DFT results

Within rev-vdW-DF2, NMe3 adsorbed on Ru(0001), with a quarter layer of O in hcp hollows (2×2) (not dissociated, surface concentration 0.99E14 cm-2) is found to have a shortest bond from adsorbate N to surface Ru of 2.43 Å.